Crystal & Space group & Method & Result \\
\hline
Zn$_{6}$Mg$_{3}$Ba$_{2}$ & Cmmm & r2SCAN & interband part of Im ε(ω) at a photon energy of 3 eV 5.6; interband part of Im ε(ω) at a photon energy of 5 eV 3.7 \\
La2B3C2 & P2/m & r2SCAN & volume 14.9 Å³ per atom \\
Be$_{4}$B$_{6}$O$_{12}$S & I$\bar{4}$3m & r2SCAN+SOC & E$_{g}$ (r2SCAN+SOC) 8.22 eV \\
LaCuAl4 & Cmcm & r2SCAN & elastic stiffness constant C$_{44}$ 55.4 GPa; elastic stiffness constant C$_{55}$ 75.9 GPa; elastic stiffness constant C$_{66}$ 52.3 GPa \\